We ran r2SCAN+rVV10 on anorpiment (As2S3) [P-1] (300 K) and found that its median mean free path of heat carriers is 15 nm, its median phonon group velocity (heat-carrying modes) is 1.7 km/s and its median heat-carrier lifetime is 8.2 ps.
We ran DFT (r2SCAN) on BaHfSi3O9 [P-6c2] (at 300 K) and found that its median mean free path of heat carriers is 41 nm, its median phonon group velocity (heat-carrying modes) is 2.9 km/s and its median heat-carrier lifetime is 11 ps.
We ran r2SCAN+rVV10 on LaSrAsTe [R3m] (600 K) and found that its median mean free path of heat carriers is 16 nm, its median phonon group velocity (heat-carrying modes) is 1.8 km/s and its median heat-carrier lifetime is 8.0 ps.
We ran DFT (r2SCAN) on Cr2VS4 [Cm] (at 300 K) and found that its median mean free path of heat carriers is 56 nm, its median phonon group velocity (heat-carrying modes) is 3.4 km/s and its median heat-carrier lifetime is 15 ps.